FeNi2Al3 intermetallic (P4/mmm) by r²SCAN => reflectance (450 nm) 38 %, reflectance (550 nm) 52 %, reflectance (633 nm) 53 %, reflectance (650 nm) 53 %
LaNiAl9 intermetallic (P6_3/mmc) by r²SCAN => reflectance (450 nm) 68 %, reflectance (550 nm) 72 %, reflectance (633 nm) 73 %, reflectance (650 nm) 73 %